DFT results

## LuO7Ti2Y (C2)
DFT-r2SCAN results
volume per atom: 14.5 Å³/atom

## SrCd2P2 (P-3m1)
DFT-r2SCAN results
volume per atom: 24.0 Å³/atom

## AsMgRb (P4/nmm)
DFT (LDA) results
volume per atom: 26.8 Å³/atom

## Ir2Pb5 (C2/c)
HSE12s results
volume per atom: 24.2 Å³/atom